Computed values

HSE run on ordered MnCl₀.₅I₂.₅ (Amm2) finished: theoretical electronic band gap = 0.00 eV
HISS run on VSiO3, (001) film, about 10 Å thick (on the ordered crystal's own axes), with Se for the outermost O finished: net spin moment = 0.50 μ_B/atom